First-principles data

We ran DFT (r2SCAN) on an isolated [110] nanowire with a diameter of 1.16 nm, made of purple plague in Fm-3m, No. 225 (25 atoms per repeat, as Al16Au9, 300 K, current along the wire) (remark: not checked against measurements) and found that its ballistic conductance (Fermi level shifted by -0.2 eV) is 8.65 G₀, its ballistic conductance (Fermi level shifted by -0.1 eV) is 8.96 G₀, its ballistic conductance (Fermi level shifted by +0.1 eV) is 8.96 G₀ and its ballistic conductance (Fermi level shifted by +0.2 eV) is 8.32 G₀.

When an isolated [110] nanowire with a diameter of 0.55 nm, made of ditungsten nitride in I4_1/amd, No. 141 (12 atoms per repeat, as W8N4, 300 K, current along the wire) is calculated with PBEsol on rescaled r²SCAN geometries (remark: not checked against measurements; partly reconstructed from the ideal cut; functionals differ widely on its moments; its moments gain little, and may vanish with more k-points; very sensitive to the Fermi level), the ballistic conductance is 0.504 G₀, the ballistic conductance per cross-sectional area is 0.165 ×10¹⁵ S/m², the ratio to the bulk's ballistic conductance per area is 0.182, the ratio to the bulk's conductivity (at the same constant relaxation time) is 0.0273 and the share of the ballistic conductance in the better-conducting spin channel is 55 %.

We ran RPBE on rescaled r²SCAN geometries on an isolated [10-10] nanowire with a diameter of 0.48 nm, made of rhenium in P6_3/mmc, No. 194 (6 atoms per repeat, 300 K, current along the wire) (remark: not checked against measurements; functionals differ widely on its moments) and found that its ballistic conductance is 1.63 G₀, its ballistic conductance per cross-sectional area is 0.674 ×10¹⁵ S/m², its ratio to the bulk's ballistic conductance per area is 0.611 and its ratio to the bulk's conductivity (at the same constant relaxation time) is 0.208.

When a free-standing 0.47 nm diameter [2-1-10] nanowire of Cu2Al3 in P-3m1 (5 atoms per repeat, as Al3Cu2, 300 K, current along the wire) is calculated with DFT (r2SCAN) (remark: not checked against measurements; magnetic here, unlike the bulk, perhaps spuriously; another spin state competes), the ballistic conductance is 2.69 G₀, the ballistic conductance per cross-sectional area is 1.18 ×10¹⁵ S/m², the ratio to the bulk's ballistic conductance per area is 2.15, the ratio to the bulk's conductivity (at the same constant relaxation time) is 1.71 and the share of the ballistic conductance in the better-conducting spin channel is 56 %.

We ran DFT (r2SCAN) on an isolated [100] nanowire with a diameter of 0.94 nm, made of zirconium trialuminide in I4/mmm, No. 139 (D023 structure, 16 atoms per repeat, as Al12Zr4, 300 K, current along the wire) (remark: not checked against measurements; magnetic here, unlike the bulk, perhaps spuriously; its moments gain little, and may vanish with more k-points) and found that its ballistic conductance is 4.26 G₀, its ballistic conductance per cross-sectional area is 0.479 ×10¹⁵ S/m², its ratio to the bulk's ballistic conductance per area is 1.10, its ratio to the bulk's conductivity (at the same constant relaxation time) is 0.561 and its share of the ballistic conductance in the majority spin channel is 64 %.

When a free-standing 1.07 nm diameter [001] nanowire of IrSi in Pnma (40 atoms per repeat, as Ir20Si20, 300 K, current along the wire) is calculated with DFT (r2SCAN) (remark: not checked against measurements), the ballistic conductance is 3.13 G₀, the ballistic conductance per cross-sectional area is 0.268 ×10¹⁵ S/m², the ratio to the bulk's ballistic conductance per area is 0.842 and the ratio to the bulk's conductivity (at the same constant relaxation time) is 0.460.

When an isolated [0001] nanowire with a diameter of 0.45 nm, made of IrAl3 in P6_3/mmc, No. 194 (8 atoms per repeat, as Al6Ir2, 300 K, current along the wire) is calculated with DFT (r2SCAN) (remark: not checked against measurements; partly reconstructed from the ideal cut; magnetic here, unlike the bulk, perhaps spuriously; another spin state competes), the ballistic conductance (Fermi level shifted by -0.2 eV) is 1.93 G₀, the ballistic conductance (Fermi level shifted by -0.1 eV) is 2.09 G₀, the ballistic conductance (Fermi level shifted by +0.1 eV) is 1.57 G₀ and the ballistic conductance (Fermi level shifted by +0.2 eV) is 1.28 G₀.

We ran PBEsol on rescaled r²SCAN geometries on an isolated [2-1-10] nanowire with a diameter of 1.86 nm, made of tungsten carbide in P-6m2, No. 187 (76 atoms per repeat, as W38C38, 300 K, current along the wire) (remark: not checked against measurements) and found that its ballistic conductance is 17.0 G₀, its ballistic conductance per cross-sectional area is 0.487 ×10¹⁵ S/m², its ratio to the bulk's ballistic conductance per area is 1.60, its ratio to the bulk's conductivity (at the same constant relaxation time) is 1.02 and its share of the ballistic conductance in the majority spin channel is 52 %.

When an isolated [100] nanowire with a diameter of 1.02 nm, made of titanium monosilicide in Pnma, No. 62 (36 atoms per repeat, as Ti18Si18, 300 K, current along the wire) is calculated with PBEsol on rescaled r²SCAN geometries (remark: not checked against measurements; functionals differ widely on its moments), the ballistic conductance is 1.62 G₀, the ballistic conductance per cross-sectional area is 0.156 ×10¹⁵ S/m², the ratio to the bulk's ballistic conductance per area is 0.614 and the ratio to the bulk's conductivity (at the same constant relaxation time) is 0.159.

When an isolated [100] nanowire with a diameter of 0.74 nm, made of tantalum nitride in Fm-3m, No. 225 (18 atoms per repeat, as Ta9N9, 300 K, current along the wire) is calculated with RPBE on rescaled r²SCAN geometries (remark: not checked against measurements), the ballistic conductance (Fermi level shifted by -0.2 eV) is 6.00 G₀, the ballistic conductance (Fermi level shifted by -0.1 eV) is 6.00 G₀, the ballistic conductance (Fermi level shifted by +0.1 eV) is 5.97 G₀ and the ballistic conductance (Fermi level shifted by +0.2 eV) is 5.47 G₀.

When a free-standing 0.87 nm diameter [0001] nanowire of TaSi2 in P6222 (27 atoms per repeat, as Ta9Si18, 300 K, current along the wire) is calculated with RPBE on rescaled r²SCAN geometries (remark: not checked against measurements; partly reconstructed from the ideal cut), the ballistic conductance (Fermi level shifted by -0.2 eV) is 1.72 G₀, the ballistic conductance (Fermi level shifted by -0.1 eV) is 1.99 G₀, the ballistic conductance (Fermi level shifted by +0.1 eV) is 1.38 G₀ and the ballistic conductance (Fermi level shifted by +0.2 eV) is 1.54 G₀.

When an isolated [100] nanowire with a diameter of 0.94 nm, made of osmium monosilicide in Pm-3m, No. 221 (16 atoms per repeat, as Os8Si8, 300 K, current along the wire) is calculated with DFT (r2SCAN) (remark: not checked against measurements; magnetic here, unlike the bulk, perhaps spuriously; functionals differ widely on its moments; its moments gain little, and may vanish with more k-points), the ballistic conductance is 7.97 G₀, the ballistic conductance per cross-sectional area is 0.894 ×10¹⁵ S/m², the ratio to the bulk's ballistic conductance per area is 2.06, the ratio to the bulk's conductivity (at the same constant relaxation time) is 0.943 and the share of the ballistic conductance in the majority spin channel is 46 %.

When an isolated [110] nanowire with a diameter of 0.63 nm, made of Al3Ru2 in I4/mmm, No. 139 (10 atoms per repeat, as Al6Ru4, 300 K, current along the wire) is calculated with DFT (r2SCAN) (remark: not checked against measurements; magnetic here, unlike the bulk, perhaps spuriously), the ballistic conductance is 2.88 G₀, the ballistic conductance per cross-sectional area is 0.720 ×10¹⁵ S/m², the ratio to the bulk's ballistic conductance per area is 1.40, the ratio to the bulk's conductivity (at the same constant relaxation time) is 1.26 and the share of the ballistic conductance in the majority spin channel is 38 %.

We ran PBEsol on rescaled r²SCAN geometries on an isolated [100] nanowire with a diameter of 1.64 nm, made of cobalt disilicide in Fm-3m, No. 225 (90 atoms per repeat, as Co30Si60, 300 K, current along the wire) (remark: not checked against measurements; partly reconstructed from the ideal cut) and found that its ballistic conductance (Fermi level shifted by +0.2 eV) is 6.72 G₀.

When an isolated [111] nanowire with a diameter of 0.74 nm, made of AlMo3 in Pm-3n, No. 223 (24 atoms per repeat, as Al6Mo18, 300 K, current along the wire) is calculated with PBEsol + non-self-consistent spin-orbit coupling on rescaled r²SCAN geometries (remark: not checked against measurements; functionals differ widely on its moments), the ballistic conductance (Fermi level shifted by -0.2 eV) is 3.53 G₀, the ballistic conductance (Fermi level shifted by -0.1 eV) is 3.79 G₀, the ballistic conductance (Fermi level shifted by +0.1 eV) is 4.59 G₀ and the ballistic conductance (Fermi level shifted by +0.2 eV) is 3.26 G₀.

We ran PBEsol + non-self-consistent spin-orbit coupling on rescaled r²SCAN geometries on an isolated [100] nanowire with a diameter of 0.59 nm, made of zirconium disilicide in Cmcm, No. 63 (6 atoms per repeat, as Zr2Si4, 300 K, current along the wire) (remark: not checked against measurements; run without spin, though it may be magnetic) and found that its ballistic conductance (Fermi level shifted by -0.2 eV) is 4.98 G₀, its ballistic conductance (Fermi level shifted by -0.1 eV) is 4.82 G₀, its ballistic conductance (Fermi level shifted by +0.1 eV) is 3.00 G₀ and its ballistic conductance (Fermi level shifted by +0.2 eV) is 2.14 G₀.

We ran RPBE on rescaled r²SCAN geometries on an isolated [010] nanowire with a diameter of 0.57 nm, made of palladium monosilicide in Pnma, No. 62 (6 atoms per repeat, as Pd3Si3, 300 K, current along the wire) (remark: not checked against measurements; gapped, so only thermal carriers conduct and the value is very unsure) and found that its ballistic conductance is 0.727 G₀, its ballistic conductance per cross-sectional area is 0.214 ×10¹⁵ S/m², its ratio to the bulk's ballistic conductance per area is 0.440 and its ratio to the bulk's conductivity (at the same constant relaxation time) is 0.193.

We ran PBEsol + non-self-consistent spin-orbit coupling on rescaled r²SCAN geometries on a free-standing 0.83 nm diameter [100] nanowire of Ta2Si in I4/mcm (21 atoms per repeat, as Ta14Si7, 300 K, current along the wire) (remark: not checked against measurements; functionals differ widely on its moments) and found that its ballistic conductance (Fermi level shifted by -0.2 eV) is 1.33 G₀, its ballistic conductance (Fermi level shifted by -0.1 eV) is 1.93 G₀, its ballistic conductance (Fermi level shifted by +0.1 eV) is 1.49 G₀ and its ballistic conductance (Fermi level shifted by +0.2 eV) is 2.05 G₀.

We ran PBEsol on rescaled r²SCAN geometries on a free-standing 0.79 nm diameter [110] nanowire of Al3Hf in I4/mmm (D022 structure, 16 atoms per repeat, as Al12Hf4, 300 K, current along the wire) (remark: not checked against measurements; run without spin, though it may be magnetic) and found that its ballistic conductance is 2.02 G₀, its ballistic conductance per cross-sectional area is 0.320 ×10¹⁵ S/m², its ratio to the bulk's ballistic conductance per area is 0.692 and its ratio to the bulk's conductivity (at the same constant relaxation time) is 0.307.

When an isolated [110] nanowire with a diameter of 1.14 nm, made of titanium aluminide in P4/mmm, No. 123 (indices of the four-atom cell, 18 atoms per repeat, as Al9Ti9, 300 K, current along the wire) is calculated with RPBE on rescaled r²SCAN geometries (remark: not checked against measurements), the ballistic conductance (Fermi level shifted by -0.2 eV) is 7.48 G₀, the ballistic conductance (Fermi level shifted by -0.1 eV) is 8.07 G₀, the ballistic conductance (Fermi level shifted by +0.1 eV) is 5.76 G₀ and the ballistic conductance (Fermi level shifted by +0.2 eV) is 5.31 G₀.